First-principles data

compound & symmetry & system & expt. & theory & remark & result \\
\hline
beta-silicon nitride & - & P incorporated on the N sublattice (P_N), on the N site with 3 Si neighbours at a mean 1.73 Å, net spin 0 μB at charge +2 and 1 μB at charge +1 & - & HISS & one charge is never the lowest (negative U); this method missed its lab check & (+2/+1) charge transition level above the VBM 2.10 eV; (+2/+1) charge transition level below the CBM 4.52 eV \\
boron carbide (B4C) & Cm & interstitial Mo (Mo_i) & - & DD-RSH-CAM & a lower state may be missing; less sure for a partly filled d or f shell; a charge may not be stable; this method missed its lab check & (-2/-3) charge transition level above the VBM 4.00 eV; (-2/-3) charge transition level below the CBM 0.02 eV \\
cubic Sc2O3 & Ia-3 & interstitial F & - & DD-RSH-CAM & a lower state may be missing; the host's gap may be too wide; the guest may have taken a host atom's site; this method missed its lab check & (+3/+2) charge transition level above the VBM 1.10 eV; (+3/+2) charge transition level below the CBM 6.18 eV; (+2/+1) charge transition level above the VBM 1.62 eV; (+2/+1) charge transition level below the CBM 5.66 eV; (+1/-1) charge transition level above the VBM 2.39 eV; (+1/-1) charge transition level below the CBM 4.88 eV \\
ZB indium arsenide & - & Hf incorporated on the In sublattice (Hf_In) & - & DD-RSH-CAM + a hydrogenic model with r2SCAN's band mass & spin-orbit coupling matters here, and is left out; less sure for a partly filled d or f shell; this method missed its lab check & (+1/0) charge transition level above the VBM 0.53 eV; donor ionization energy (+1/0) 0.00 eV \\
α-quartz silica & - & interstitial C (C_i), net spin 1 μB at charge +1 and 0 μB at charge 0 & - & r²SCAN & one charge is never the lowest (negative U); the same atoms are lower as another defect; this method missed its lab check & (+1/0) charge transition level above the VBM 1.80 eV; donor ionization energy (+1/0) 4.81 eV \\
Os_Mo point defect in suspended monolayer 2H-MoSe2 & - & - & - & rev-vdW-DF2 & such values missed their lab check & acceptor ionization energy (0/-1) 1.65 eV; (0/-1) charge transition level below the CBM -0.16 eV; position of the 0/-1 defect transition level relative to E_vac -3.88 eV \\
tetragonal BaTiO3 & P4mm & Na on Ba's site & - & DD-RSH-CAM & the perfect host is probably unstable at 0 K; this method missed its lab check & (+1/-1) charge transition level above the VBM 1.17 eV; (+1/-1) charge transition level below the CBM 3.18 eV \\
wurtzite beryllium oxide & - & Cl incorporated on the O sublattice (Cl_O) & - & r2SCAN with HSE06 band edges & a charge may not be stable; the host's gap may be too narrow; the carriers probably lie mostly on the host's atoms; this method missed its lab check & (+1/0) charge transition level above the VBM 8.46 eV; donor ionization energy (+1/0) 1.11 eV; acceptor ionization energy (0/-1) 8.48 eV; (0/-1) charge transition level below the CBM 1.09 eV \\
cubic yttrium oxide & - & interstitial Zn (Zn_i) & - & r2SCAN with HSE06 band edges & a lower state may be missing; the guest may have taken a host atom's site; a charge may not be stable; the host's gap may be too narrow & (-1/-2) charge transition level above the VBM 4.99 eV; (-1/-2) charge transition level below the CBM 0.67 eV \\
zinc-blende gallium phosphide & F-43m & native Ga interstitial (Ga_i), in its lowest form at each charge & - & DD-r2SCAN & not checked against measurements & (+3/+2) charge transition level above the VBM 0.24 eV; d(E_T − E_V)/dp, +3/+2 level -13 meV/GPa; pressure coefficient of the energy separation from the (+3/+2) level up to the CBM -5 meV/GPa \\
free-standing 2H-phase MoTe2 monolayer with one Te atom replaced by OH & - & - & - & HSE & the defect holds the carrier little better than the perfect sheet does; such values missed their lab check & (-1/-2) charge transition level above the VBM 1.87 eV; (-1/-2) charge transition level below the CBM -0.30 eV; position of the -1/-2 defect transition level relative to E_vac -3.35 eV \\
monoclinic ZrO2 & P21/c & Os on Zr's site, in its lowest form at each charge & - & HSE & not checked against measurements & acceptor ionization energy (0/-1) 3.56 eV; d(E_T − E_V)/dp, 0/-1 level 7 meV/GPa; pressure coefficient of the energy separation from the (0/-1) level up to the CBM -10 meV/GPa \\
adatom of H on free-standing monolayer WSe2 (2H) under 2% biaxial tension & - & - & - & r2SCAN+rVV10 & the same atoms are lower as another defect; such values missed their lab check & (+1/0) charge transition level above the VBM 0.84 eV; donor ionization energy (+1/0) 0.62 eV; position of the +1/0 defect transition level relative to E_vac -4.60 eV; acceptor ionization energy (0/-1) 1.57 eV; (0/-1) charge transition level below the CBM -0.11 eV; position of the 0/-1 defect transition level relative to E_vac -3.87 eV \\
hexagonal gallium nitride & - & C incorporated on the Ga sublattice (C_Ga) & GaN (P63mc): defect level below the conduction band = 0.4 eV (for C, donor, tentatively C on Ga site), defect level below the conduction band = 0.4 eV (for C, donor, tentatively Ga site) & DD-RSH-CAM + a hydrogenic model with r2SCAN's band mass & this method missed its lab check & (+1/0) charge transition level above the VBM 3.61 eV; donor ionization energy (+1/0) 0.03 eV \\
monoclinic hafnium oxide & - & interstitial N complexed with Si incorporated on the Hf sublattice (N_i–Si_Hf), in its lowest form at each charge & - & r²SCAN & not checked against measurements & (+2/+1) charge transition level above the VBM 1.50 eV; d(E_T − E_V)/dp, +2/+1 level 6 meV/GPa; pressure coefficient of the energy separation from the (+2/+1) level up to the CBM -1 meV/GPa \\
C & Fd-3m & Mn on C's site & - & G0W0 from r2SCAN + r2SCAN relaxation energies & less sure for a partly filled d or f shell; the host's gap may be too narrow; not converged with the cell's size; not checked against measurements & acceptor ionization energy (0/-1) 3.46 eV \\
4H-silicon carbide & - & Cd incorporated on the Si sublattice (Cd_Si), on the hexagonal site of Si, net spin 2 μB at charge 0 and 1 μB at charge -1 & - & HSE & - & acceptor ionization energy (0/-1) 0.93 eV; (0/-1) charge transition level below the CBM 2.21 eV \\
zinc-blende boron nitride & - & interstitial W (W_i) & - & G0W0 from r2SCAN + r2SCAN relaxation energies & a lower state may be missing; not converged with the cell's size; spin-orbit coupling matters here, and is left out; less sure for a partly filled d or f shell; an unsure finite-size correction; the host's gap may be too narrow; not checked against measurements & (+3/+2) charge transition level above the VBM 1.81 eV; (+2/+1) charge transition level above the VBM 2.28 eV \\
rutile germanium dioxide & P42/mnm & Ti incorporated on the Ge sublattice (Ti_Ge), net spin 0 μB at charge 0 and 1 μB at charge -1 & - & DD-r2SCAN & - & acceptor ionization energy (0/-1) 4.00 eV; (0/-1) charge transition level below the CBM 1.00 eV \\
alpha-gallium oxide & - & interstitial Fe (Fe_i) & - & DD-RSH-CAM & a lower state may be missing; less sure for a partly filled d or f shell; the host's gap may be too wide; this method missed its lab check & (+3/+2) charge transition level above the VBM 3.36 eV; (+3/+2) charge transition level below the CBM 2.55 eV \\
Ti_S point defect in suspended monolayer 2H-WS2 & - & - & - & r2SCAN+rVV10 & such values missed their lab check & (+1/0) charge transition level above the VBM 0.25 eV; donor ionization energy (+1/0) 1.72 eV; position of the +1/0 defect transition level relative to E_vac -5.70 eV; acceptor ionization energy (0/-1) 2.08 eV; (0/-1) charge transition level below the CBM -0.11 eV; position of the 0/-1 defect transition level relative to E_vac -3.87 eV \\
GeSi3 & P-4m2 & interstitial C (C_i), an ordered alloy & - & r2SCAN with HSE06 band edges & a lower state may be missing; this method missed its lab check & (+1/0) charge transition level above the VBM 0.25 eV; donor ionization energy (+1/0) 0.67 eV \\
alpha-tellurium dioxide & P41212 & N incorporated on the O sublattice (N_O) & - & HSE & an unsure finite-size correction; the host's gap may be too narrow; not checked against measurements & (+5/+2) charge transition level above the VBM 1.32 eV; (+5/+2) charge transition level below the CBM 2.89 eV \\
zinc-blende gallium arsenide & F-43m & interstitial P (P_i) & - & G0W0 from r2SCAN + r2SCAN relaxation energies & a lower state may be missing; spin-orbit coupling matters here, and is left out; a charge may not be stable; not converged with the cell's size; not checked against measurements & (+1/0) charge transition level above the VBM 1.00 eV; acceptor ionization energy (0/-1) 1.03 eV \\
rhombohedral aluminum fluoride & - & N incorporated on the F sublattice (N_F) & - & DD-RSH-CAM & the host's gap may be too wide & (+1/0) charge transition level above the VBM 5.92 eV; donor ionization energy (+1/0) 9.60 eV; acceptor ionization energy (0/-1) 10.75 eV; (0/-1) charge transition level below the CBM 4.77 eV; (-1/-2) charge transition level above the VBM 13.31 eV; (-1/-2) charge transition level below the CBM 2.20 eV \\
IGZO (InGaZnO4) & P2/m & vacancy on the Zn sublattice complexed with a vacancy on the Zn sublattice (V_Zn–V_Zn), with its cations ordered, in its lowest form at each charge & - & DD-r2SCAN & the pair may not be bound; not checked against measurements & (-1/-3) charge transition level above the VBM 2.41 eV; d(E_T − E_V)/dp, -1/-3 level -2 meV/GPa; pressure coefficient of the energy separation from the (-1/-3) level up to the CBM 25 meV/GPa \\
Aurivillius-phase strontium bismuth tantalate & Cmc21 & Nb incorporated on the Bi sublattice (Nb_Bi) & - & DD-RSH-CAM & less sure for a partly filled d or f shell & (+2/+1) charge transition level above the VBM 4.13 eV; (+2/+1) charge transition level below the CBM 0.34 eV \\
OH on Se's site in free-standing monolayer 1T-HfSe2 & - & - & - & r2SCAN+rVV10 & depends on the cell's size; one charge is never the lowest in HSE06 (negative U); such values missed their lab check & acceptor ionization energy (0/-1) 0.85 eV; (0/-1) charge transition level below the CBM 0.11 eV; position of the 0/-1 defect transition level relative to E_vac -5.05 eV \\
diamond cubic silicon & - & interstitial H complexed with interstitial Fe (H_i–Fe_i), net spin 3 μB at charge +2 and 2 μB at charge +1, in a metastable form at charge +2 & - & HSE & - & (+2/+1) charge transition level above the VBM 0.10 eV; (+2/+1) charge transition level below the CBM 1.04 eV \\
wurtzite aluminum nitride & - & Mo incorporated on the Al sublattice (Mo_Al), in its lowest form at each charge & - & DD-r2SCAN & the spin is unsure; not checked against measurements & acceptor ionization energy (0/-1) 4.74 eV; d(E_T − E_V)/dp, 0/-1 level 23 meV/GPa; pressure coefficient of the energy separation from the (0/-1) level up to the CBM 20 meV/GPa \\
an extra Cu atom in amorphous SiBCN with 8% H & - & mean over cells' lowest sites & - & PBEsol on r2SCAN geometries & not checked against measurements; the glass is a bond-switching model; the guest binds to a flaw of the glass in some cells; an electronic state is unsure; this method may prefer other sites & (+2/+1) charge transition level above the VBM 0.02 eV \\
zircon-type hafnium silicate & - & interstitial Cl (Cl_i) & - & HSE & a lower state may be missing; the host's gap may be too narrow; this method missed its lab check & (+1/-1) charge transition level above the VBM 2.65 eV; (+1/-1) charge transition level below the CBM 4.57 eV \\